Computed values

## Na3SbO [P-1, no. 2], (001) face
r²SCAN results
ionization potential (IP): 2.50 eV

## TlCrGeSeS3 [P21/m], (001) surface
r²SCAN results
ionization potential (IP): 4.76 eV

## GaCa4NaAs2Te3 [P2_1/c, no. 14], (001) face
r²SCAN+rVV10 results
ionization potential (IP): 3.80 eV

## SrGe2B2O8 [Pnma], (100) surface
r²SCAN results
ionization potential (IP): 7.10 eV

## Mg4Ca2P3Cl3 [P-3, no. 147], (0001) face
r²SCAN results
ionization potential (IP): 5.73 eV

## Ga2BeGeAs4 [I-42m, no. 121], (102) face
r²SCAN+rVV10 results
ionization potential (IP): 5.19 eV

## Ca2ZnSb2 [I-42d], (100) surface
r²SCAN+rVV10 results
ionization potential (IP): 3.91 eV

## GaCuSe2 [P2/m, no. 10], (001) face
r²SCAN+rVV10 results
ionization potential (IP): 5.08 eV

## MgCdZn3O5 [Pna21], (100) surface
r²SCAN results
ionization potential (IP): 5.71 eV

## Nb3LaO9 [Pmma, no. 51], (100) face
GGA-PBEsol results
ionization potential (IP): 7.19 eV

## Ga3YTe6 [P-31c, no. 163], (3-1-21) face
r²SCAN+rVV10 results
ionization potential (IP): 5.71 eV

## SnCs2Se3 [C2/m, no. 12], (11-1) face
r²SCAN results
ionization potential (IP): 4.61 eV

## ZrBi2O5 [Pnma, no. 62], (011) face
r²SCAN results
ionization potential (IP): 5.48 eV

## W2Se3S [P63/mmc], (0001) surface
r²SCAN results
ionization potential (IP): 5.33 eV

## InScAu2O4 [R-3m, no. 166], (10-14) face
r²SCAN+rVV10 results
ionization potential (IP): 5.14 eV

## Sr3P2O [P4/mbm, no. 127], (100) face
r²SCAN+rVV10 results
ionization potential (IP): 2.46 eV

## Li2GeO3 [C2/m, no. 12], (10-1) face
r²SCAN results
ionization potential (IP): 6.30 eV

## W2HfO2Se4 [P-3m1, no. 164], (0001) face
r²SCAN+rVV10 results
ionization potential (IP): 5.33 eV

## AuCO3 [Cmcm, no. 63], (111) face
r²SCAN results
ionization potential (IP): 6.92 eV

## BeZnS2 [I-42d, no. 122], (102) face
r²SCAN results
ionization potential (IP): 6.56 eV

## BeB4ON4 [R3m, no. 160], (11-20) face
r²SCAN results
ionization potential (IP): 5.78 eV

## WMgSrBaO6 [F-43m, no. 216], (110) face
r²SCAN results
ionization potential (IP): 5.86 eV

## BiNaS2 [C2/c, no. 15], (11-1) face
r²SCAN results
ionization potential (IP): 4.71 eV

## PdS2 [C2/c, no. 15], (100) face
r²SCAN+rVV10 results
ionization potential (IP): 5.46 eV